HgZn7S6Te2 in P3m1, +1% biaxial strain in the (0001) plane | PET-OMat-S+D3(BJ) (machine-learned potential) | cell volume per atom 22.6 Å^3/atom
Zn6Cu2Ag2LuLa in #44 | r²SCAN | density of electronic states g(E) within roughly 0.4 eV on either side of the Fermi level 0.446 states/eV per atom | frequency of the highest optical mode at Γ in the computed cell 234.1 1/cm | excess enthalpy over a mechanical mixture of P-6m2 LaAgCuZn3 and P-6m2 LuAgCuZn3 8.382 meV per atom
PbSnGe3Si3 in #6, ε_biax = +1.6% in the (001) plane | GGA-PBEsol | lattice parameter a 7.284 Å | lattice parameter b 4.201 Å | cell length c 7.126 Å | D_calc 5.110 g/cm³ | average distance from each atom to its closest neighbor 2.501 Å | shortest Ge nearest-neighbour distance 2.444 Å
rhombohedral NiF3 in #167 | HISS | cell volume per atom 11.4 Å^3/atom
VCsS2 in #15, -3% strain along the [010] axis, no transverse cell relaxation | PBEsol+DMFT | largest persistent d-electron local moment in the paramagnet 0.780 Bohr magnetons | largest unscreened (instantaneous) d-shell local moment 1.847 Bohr magnetons | mass enhancement factor 1.996
CuYS2 in #156 | LDA | heat of formation -1.54 eV atom⁻¹
Cd5SSe4 in I4/mmm | GGA-PBEsol | cell volume per atom 21.9 Å^3/atom
GaAlZn4La6 in #139 | r²SCAN | heat of formation -0.38 eV atom⁻¹
Si3C in #160 | GFN1-xTB (tight binding) | density of electronic states g(E) within roughly 0.2 eV on either side of the Fermi level 0.105 states/eV per atom
Na2AgPO4 in I-42m | GGA-PBEsol | heat of formation -1.85 eV atom⁻¹
InRbBr6 in #1 | HSE | computed smallest direct gap 3.651 eV | Voigt–Reuss–Hill shear modulus 1.27 GPa | aggregate Young's modulus Y (VRH) 3.37 GPa | Poisson's ratio (Voigt–Reuss–Hill average) 0.330 | longitudinal wave velocity of the polycrystalline aggregate 1.260 km s⁻¹ | vt (polycrystal) 0.635 km s⁻¹
SnHgLi2SeTe3 in #8 | HSE | lattice parameter a 8.788 Å | lattice parameter b 8.955 Å | cell length c 7.658 Å | D_calc 5.317 g/cm³ | average distance from each atom to its closest neighbor 2.641 Å | lattice angle β of the conventional cell 124.5 deg